DFT results

Zr₂Pd₉In (space group P4/mmm) | DFT (r2SCAN) | number of electrons in occupied 4d states per Zr atom: 2.8 | Zr 4d-band center vs. EF (occupied states): -3.15 eV | number of electrons in occupied 4d states per Pd atom: 9.3 | Pd 4d-band center vs. EF (occupied states): -3.00 eV | number of electrons in occupied 5s states per In atom: 1.2 | In 5s-band center vs. EF (occupied states): -5.66 eV
Y2Rh3GaSi4 (space group P-4m2) | DFT (r2SCAN) | real part of the dielectric function at 633 nm: -2.3 | imaginary relative permittivity (2nk) at 633 nm: 12